First-principles data

Pb3Zn2SeTe4 in C2/m, +1.6% uniaxial strain along [100], other dimensions held; GGA-PBEsol; energy relative to the unstrained cell 0.558 meV/atom; uniaxial stress, positive in tension 0.365 GPa